Simulation summary

We ran DFT-HSE06 on a neutral Ag vacancy defect (site 4 of 7) in Ag₁₄GaSn in Amm2 (32-atom cell) and found that its density of states within about 0.4 eV of the Fermi level is 0.251 states/eV per atom.

When Au substituting for Pd (site 1 of 4) in NbPd9Ag2 in P4/mmm (1 in 18) is calculated with HSE03, the density of states within about 0.4 eV of the Fermi level is 0.565 states/eV per atom.

When Co4AlB in I422 is calculated with PBEsol+SOC, the density of states within about 0.4 eV of the Fermi level is 1.173 states/eV per atom, the largest spin moment on one atom is 1.056 μB and the largest orbital moment on one atom, in size is 0.046 μB.

We ran r²SCAN+SOC on Zr-site Ti in Hf₃Zr₃FeBi₂ in P31m (1 in 9) and found that its density of states within about 0.4 eV of the Fermi level is 0.758 states/eV per atom.

We ran DFT-HSE06 on CoNiSi in Pnma and found that its density of states within about 0.4 eV of the Fermi level is 0.530 states/eV per atom.

We ran DFT-r2SCAN on TaNi in P4/nmm and found that its density of states within about 0.4 eV of the Fermi level is 0.502 states/eV per atom, its shear modulus (Hill average) is 87.76 GPa, its Young's modulus (Hill average) is 233.3 GPa, its elastic constant C11 is 300.2 GPa, its elastic constant C12 is 197.4 GPa and its elastic constant C13 is 177.3 GPa.

When TiV₂Ru in F4̄3m is calculated with MGGAC, the density of states within about 0.4 eV of the Fermi level is 1.166 states/eV per atom.

We ran optB88-vdW on LiBa₂PtO₆ in Fm3̄m and found that its density of states within about 0.4 eV of the Fermi level is 0.724 states/eV per atom.

When Ag substituting for Ta in TaIrSi in Pnma (25% Ag) is calculated with DFT-r2SCAN, the density of states within about 0.4 eV of the Fermi level is 0.490 states/eV per atom.

When TiMo₈ in I4/mmm is calculated with rev-vdW-DF2, the density of states within about 0.4 eV of the Fermi level is 0.599 states/eV per atom.

We ran vdW-DF2 on YZr2Pt9 in P4/mmm (remark: doubtful: the result may owe much to the strain of another method's geometry) and found that its density of states within about 0.4 eV of the Fermi level is 0.355 states/eV per atom.

We ran DFT-r2SCAN on Cu-site Ag (site 1 of 2) in RhCu₃ in I4/mmm (1 in 24) and found that its density of states within about 0.4 eV of the Fermi level is 0.808 states/eV per atom.

When a neutral Sc-on-Hf antisite defect in ScHf₂Co₄Si₄ in C2/m (33-atom cell) is calculated with HSE12s, the density of states within about 0.4 eV of the Fermi level is 0.327 states/eV per atom.

We ran optB88-vdW on Hf₆RuGa₂ in P6̄2m and found that its density of states within about 0.4 eV of the Fermi level is 0.975 states/eV per atom.

When Y substituting for Hf in Hf3Zn3N in Fd-3m (1 in 12) is calculated with optB88-vdW (remark: doubtful: the average over energy may be far from the value at the Fermi level itself, and can even change the other way), the density of states within about 0.4 eV of the Fermi level is 0.585 states/eV per atom.

When Ti3Co2RuSi3 in Amm2 is calculated with DFT-HSE06 (remark: doubtful: the average over energy may be far from the value at the Fermi level itself, and can even change the other way), the density of states within about 0.4 eV of the Fermi level is 0.336 states/eV per atom.

We ran DFT-PBEsol on a neutral Fe-on-Si antisite defect in FeAlSi in I4mm (27-atom cell) and found that its density of states within about 0.4 eV of the Fermi level is 0.350 states/eV per atom, its spin polarisation near the Fermi level is -9.53 %, its net spin moment of the cell is 9.113 μB and its largest spin moment on one atom is 2.098 μB.

We ran DFT-r2SCAN on Zr-site Sc in Zr₂Pd₉Ge in P4/mmm (1 in 4) (remark: doubtful: the average over energy may be far from the value at the Fermi level itself, and can even change the other way) and found that its density of states within about 0.4 eV of the Fermi level is 0.220 states/eV per atom.

When Cu₃AsS₄ in I4̄2m is calculated with r²SCAN+D3(BJ)-ATM (remark: doubtful: the average over energy may be far from the value at the Fermi level itself, and can even change the other way), the density of states within about 0.4 eV of the Fermi level is 0.180 states/eV per atom.

When Sn substituting for Mg (next to 2 Ag, 1 Au, 5 La and 4 Mg) in Mg4La2AuAg in Amm2 (1 in 16) is calculated with DFT-HSE06, the density of states within about 0.4 eV of the Fermi level is 0.516 states/eV per atom.

We ran N12 on Si-site Sb in NbNi₉Si₂ in P4/mmm (1 in 8) and found that its density of states within about 0.4 eV of the Fermi level is 0.546 states/eV per atom.

When the neutral As self-interstitial in Fr₃As in P6₃/mmc (24-atom cell) is calculated with DFT-HSE06, the density of states within about 0.4 eV of the Fermi level is 0.986 states/eV per atom.

When a neutral In vacancy defect in Y₂InSn₂ in P4/mbm (30-atom cell) is calculated with HSEsol, the density of states within about 0.4 eV of the Fermi level is 0.378 states/eV per atom.

When a neutral H interstitial in Ca₂MnGe₂ in C2/m (30-atom cell) is calculated with DFT-r2SCAN, the density of states within about 0.4 eV of the Fermi level is 0.276 states/eV per atom, the net spin moment of the cell is 0.016 μB and the largest spin moment on one atom is 3.989 μB.